Simulation summary

r2SCAN meta-GGA predicts that an O atom (neighbours Ga at 1.85 Å (which has 4 O), Ga at 1.85 Å (4 O), Zn at 2.01 Å (3 O); 2.92 Å from the defect) at interstitial H (charge -1; as H on metal; nearest metals Zn at 1.7 Å, In at 2.2 Å, In at 2.2 Å, Ga at 2.9 Å and In at 3.3 Å) in reduced-density amorphous InGaZnO4 (ρ = 4.75 g cm⁻³) (remark: such values missed their lab check; a learned potential made the glass; usually not the lowest form at this charge; includes a lasting rearrangement of the glass; the sign means little, as η is near 1) has a ¹⁷O QCC (C_Q) of 4.36 MHz and an electric-field-gradient (EFG) asymmetry η of 0.95.